C2Mo3Tc (space group P21, #4) by DFT-r2SCAN → net magnetic moment μ 0.00 μ_B/atom